DFT results

[r²SCAN+rVV10] Ge2Cu3ZnO6 (space group P4mm): density of states within about 0.4 eV of the Fermi level = 0.249 states/eV per atom, spin polarisation near the Fermi level = -10.86 %
[DFT-PBEsol] MnBPb (space group P21/m), spins 90° spiral: density of states within about 0.4 eV of the Fermi level = 0.796 states/eV per atom, largest spin moment on one atom = 2.020 μB, energy relative to the parallel start = 74.89 meV per Mn atom
[DFT-HSE06] Al3Sb2As (space group Cmcm), +1.2% uniaxial deformation along [001]: density of states within about 0.4 eV of the Fermi level = 0.263 states/eV per atom
[DFT-HSE06] ordered Ag2In0.5Ga0.5 (space group Cmcm), ε_biax = -1.5% in the (100) plane: density of states within about 0.4 eV of the Fermi level = 0.191 states/eV per atom, energy relative to the unstrained cell = 4.415 meV/atom, mean in-plane stress, positive in tension = -2.572 GPa
[DFT-PBEsol] LaGaBi2 (space group P6/mmm): density of states within about 0.4 eV of the Fermi level = 0.311 states/eV per atom
[GAM] ZrSi3 (space group Pm-3m): density of states within about 0.4 eV of the Fermi level = 0.427 states/eV per atom
[DFT-PBEsol] Pt3Ni2CuAl6 (space group Cmmm), -2.25% biaxial strain in the (001) plane, other dimensions held: density of states within about 0.4 eV of the Fermi level = 0.346 states/eV per atom, energy relative to the unstrained cell = 16.64 meV/atom, mean in-plane stress, positive in tension = -9.152 GPa
[TM] Ni3PdPt4Pb4 (space group I4mm), ε_biax = -3% in the (100) plane: density of states within about 0.4 eV of the Fermi level = 0.716 states/eV per atom
[r²SCAN+D3(BJ)] Hf4TaS9Te (space group P3m1): density of states within about 0.4 eV of the Fermi level = 0.255 states/eV per atom
[DFT-PBEsol] ScU3Cu8Si8 (space group I4mm), +4.5% biaxial strain parallel to (001), zero out-of-plane strain: density of states within about 0.4 eV of the Fermi level = 1.170 states/eV per atom, spin polarisation near the Fermi level = 66.07 %, largest spin moment on one atom = 2.030 μB, energy relative to the unstrained cell = 49.21 meV/atom, mean in-plane stress, positive in tension = 10.53 GPa
[mBEEF] pyrite-type iridium(IV) oxide: density of states within about 0.4 eV of the Fermi level = 0.625 states/eV per atom
[TASK] SnPt3Te8 (space group P2/m), ε_biax = -4.5% in the (010) plane: density of states within about 0.4 eV of the Fermi level = 0.297 states/eV per atom
[DFT-PBEsol] CrPd4Au3 (space group I4/mmm), spin-unpolarized: density of states within about 0.4 eV of the Fermi level = 1.166 states/eV per atom, energy relative to the ferromagnetic start = 834.0 meV per Cr atom
[BEEF-vdW] Ba2MnN3 (space group P-1), fixed Ca2MnN3 cell: density of states within about 0.4 eV of the Fermi level = 0.327 states/eV per atom
[GFN1-xTB (tight binding)] Mo2NbSnS8 (space group Amm2): density of states within about 0.4 eV of the Fermi level = 0.557 states/eV per atom
[DFT-HSE06] ordered Ta0.5Nb0.5Al3 (space group Amm2): density of states within about 0.4 eV of the Fermi level = 0.115 states/eV per atom
[DFT-HSE06] ordered Hf2Te0.5S0.5 (space group P-6m2), P-6m2 ordered phase, 0% dissimilar pairs: density of states within about 0.4 eV of the Fermi level = 0.308 states/eV per atom
[DFT-r2SCAN] NiTi2S4 (space group C2/m): density of states within about 0.4 eV of the Fermi level = 0.450 states/eV per atom, shear modulus (Hill average) = 56.95 GPa, Young's modulus (Hill average) = 143.1 GPa, Poisson's ratio (Hill average) = 0.256, longitudinal speed of sound in a polycrystal = 6.441 km/s, transverse speed of sound in a polycrystal = 3.688 km/s
[DFT-r2SCAN] Ni3In2Bi (space group P-6m2): density of states within about 0.4 eV of the Fermi level = 0.480 states/eV per atom
[optB88-vdW] ordered MoSe1.5Te0.5 (space group Cm): density of states within about 0.4 eV of the Fermi level = 0.309 states/eV per atom
[N12] HfZrSe2Te2 (space group P-3m1), ε_biax = -0.5% in the (0001) plane: density of states within about 0.4 eV of the Fermi level = 0.264 states/eV per atom
[SCAN+rVV10] BaPdAgBiSb (space group Pma2): density of states within about 0.4 eV of the Fermi level = 0.383 states/eV per atom
[DFT (LDA)] C8H6N2O2Te4 (space group P-1), at 8 GPa: density of states within about 0.4 eV of the Fermi level = 0.050 states/eV per atom
[DFT-PBEsol] TiVO4 (space group Pmc2_1): density of states within about 0.4 eV of the Fermi level = 0.424 states/eV per atom, spin polarisation near the Fermi level = 77.01 %, shear modulus (Hill average) = 53.45 GPa, Young's modulus (Hill average) = 132.3 GPa, largest spin moment on one atom = 0.766 μB, Poisson's ratio (Hill average) = 0.237